bare bixbyite In2O3(111) surface, reaction InCl3(CO)2* + 3 H* (on O) → In vacancy holding 3 H + InCl3(CO)2(g) at a top In atom (originally bonded to 5 O), surface unit cell of 1.78 nm²; r2SCAN+rVV10 (remark: not checked against measurements; a state may be metastable); E_des(etch product) 2.94 eV
amorphous In-Ga-O with In:Ga = 2:1, In atom (bonded to 5 O at 2.07 to 2.22 Å), melt-quench model no. 3, without defects; HSE06 on r2SCAN geometries (remark: such values missed their lab check, which had only other elements; a learned potential made the glass); ¹¹⁵In NQCC (C_Q) -169 MHz
amorphous In-Ga-Zn oxide (In:Ga:Zn = 2:1:2), Zn atom (bonded to 4 O; 3.81 Å from the defect) at an O vacancy holding one H (charge +1; as H on metal; the missing O was bonded to 1 In, 1 Ga and 1 Zn; nearest metals Ga at 1.9 Å, Zn at 2.2 Å, Zn at 2.7 Å, In at 3.0 Å and Ga at 3.7 Å); LAK on r2SCAN geometries (remark: such values missed their lab check; a learned potential made the glass; the sign means little, as η is near 1); ⁶⁷Zn quadrupole coupling constant (C_Q) 22.3 MHz
unmodified aluminum (111), ordered monolayer of the sulfonic acid C12H26O3S (R-SO3H → RSO3* + ½ H2, R = dodecyl), 4.15 molecules/nm², 2 per cell; r2SCAN+rVV10 on rev-vdW-DF2 geometries (remark: this kind of calculation missed its lab check; such changes were mostly too negative; a thicker slab binds a little more weakly); change in work function after coating (Δφ) -1.17 eV